Computed values

Compound; Symmetry; Method; Remark; Result
BaSr2La9Cu6N12; Amm2; DFT (r2SCAN); -; "ΔE vs. competing phases 29 meV/atom; atomisation energy per atom 5.11 eV atom⁻¹; density of states at the Fermi level 0.19 per eV per atom"
La4GeN3; P2_1/m; DFT (r2SCAN); -; "ΔE vs. competing phases 27 meV/atom; density of states at the Fermi level 0.29 per eV per atom"
ScHf2Ge4VSe12; C2; r²SCAN+rVV10; -; "ΔE vs. competing phases 62 meV/atom; density of states at the Fermi level 0.14 per eV per atom"
Ca10Sb2Te7; I-4m2; r²SCAN+rVV10; -; ΔE vs. competing phases 44 meV/atom
Pb21BiV6O28(PO4)7; R3; r²SCAN+rVV10; with spin-orbit coupling; ΔE vs. competing phases 37 meV/atom
La3Pd15Bi2; P6_3/mmc; DFT (r2SCAN); with spin-orbit coupling; ΔE vs. competing phases 44 meV/atom
NbW2B; Cmcm; DFT (r2SCAN); -; "ΔE vs. competing phases 15 meV/atom; density of states at the Fermi level 0.27 per eV per atom"
BiMg3Al5Te9; P1; r²SCAN+rVV10; -; "ΔE vs. competing phases 22 meV/atom; atomisation energy per atom 3.36 eV atom⁻¹"
Na2BaPb2TeSe3; R3m; r²SCAN+rVV10; with spin-orbit coupling; ΔE vs. competing phases 53 meV/atom
RbPt2In3; P4/nmm; r²SCAN+rVV10; with spin-orbit coupling; ΔE vs. competing phases 47 meV/atom
BaLa2Si28N40; P1; DFT (r2SCAN); -; ΔE vs. competing phases 59 meV/atom
LiTa6Nb12C15S6; P-31m; DFT (r2SCAN); -; "ΔE vs. competing phases 12 meV/atom; density of states at the Fermi level 0.12 per eV per atom"